First-principles data

Q: What does r2SCAN+rVV10 give for a freestanding (111)-oriented cubic Fm-3m ZrO$_{2}$ thin film with a thickness of 5 cation layers (in-plane lattice relaxed, with areas as cut, bare, held to its symmetry) (remark: not checked against measurements; keeps its phase only while its symmetry is held)?
A: The lower principal in-plane strain from the bulk's lattice (positive if tensile) is -2.25 %, the higher principal in-plane strain from the bulk's lattice (positive if tensile) is -2.25 % and the energy gained by relaxing the in-plane lattice is 36.0 meV per cation.